DFT results

rhombohedral Li3AgCl4 (lithium silver chloride) (R3m, #160), -1% biaxial strain in the (0001) plane
functional: DFT (r2SCAN)
E_strain: 0.511 meV atom⁻¹
average in-plane stress (tensile positive): -0.380 GPa